First-principles data

[PET-MAD-S 1.6 (machine-learned potential)] Zr2AgAl2 (space group P4/mbm), neutral Zr vacancy, 40-atom cell, from the pure elements: E_f = 2.99 eV